compound & symmetry & method & result \\
\hline
K$_{2}$Pd(CO$_{3}$)$_{2}$ & C2/m, monoclinic & r²SCAN & E(VB) − E(VB−1) 0.50 eV \\
K4ScPu3O8 & R-3m & r²SCAN & energy above the convex hull 22 meV per atom; E$_{coh}$ 5.27 eV per atom; crystal density 6.73 g/cm3; formation energy E$_{f}$ calculated with spin–orbit coupling (SOC) -2.764 eV per atom \\
Ba$_{3}$Al$_{2}$SnGe & Imm2, orthorhombic & r²SCAN & minimum Al–Al interatomic distance 2.57 angstrom; Al–Ge nearest-neighbor distance 2.64 angstrom; Al–Sn nearest-neighbor distance 2.73 angstrom; Ba–Al nearest-neighbor distance 3.50 angstrom; Ba–Sn nearest-neighbor distance 3.59 angstrom \\
BaCuAs$_{2}$O$_{7}$ & P2$_{1}$/c, monoclinic & r²SCAN & elastic constant C$_{46}$ -11.8 GPa \\
Pd$_{5}$Bi$_{2}$ & C2/m, monoclinic & r²SCAN & mean Pd Bader volume 17.1 Å3; mean Bi Bader volume 20.5 Å3 \\
Rb$_{2}$PaOs$_{3}$O$_{12}$ & C2, monoclinic & r²SCAN & EFG tensor eigenvalue V$_{zz}$ for Rb -1.10 ×10²¹ V/m²; EFG asymmetry (Rb) 0.31; Rb NQCC (absolute value) 3.54 MHz; maximum rubidium nuclear quadrupole resonance (NQR) frequency 1.80 MHz \\
MnInAlS$_{4}$ & Imma, orthorhombic & r²SCAN & band gap pressure coefficient -31.0 meV/GPa; theoretical derivative of the band gap with respect to ln V 2.60 eV; theoretical dE_g^dir/d ln V 2.60 eV; slope of ln(magnetic moment) vs. ln(volume) 0.13; bulk modulus −V(∂P/∂V) 83.9 GPa \\
K$_{2}$GaSbBr$_{6}$ & R3, rhombohedral & r2SCAN+rVV10 & m$_{h}$* (ab plane) 0.16 mₑ; hole effective mass along the c axis 0.19 mₑ \\
Sc$_{4}$Ni$_{13}$C$_{4}$ & Cmmm, orthorhombic & r²SCAN & spectral width of the hyperbolic regime 0.00 eV; average interband ε₂ between 800 and 2500 nm 39 \\
SrCoAsO$_{6}$ & P312, trigonal & r2SCAN+U & effective mass of electrons 5.50 mₑ \\
AcBiAs$_{2}$ & Pm, monoclinic & r2SCAN+rVV10 & m$_{e}$* along b 0.12 mₑ; electron m* (∥ a) 0.22 mₑ; m$_{e}$* (⊥ ab) 0.54 mₑ \\
Ta2O3(TeO3)2 & P21/c & r²SCAN & rigidity modulus 36.2 GPa; elastic modulus 88.5 GPa; Poisson's coefficient ν 0.22; crystal density 6.51 g/cm3; bulk modulus −V(∂P/∂V) 52.1 GPa; universal anisotropy index A^U 0.37 \\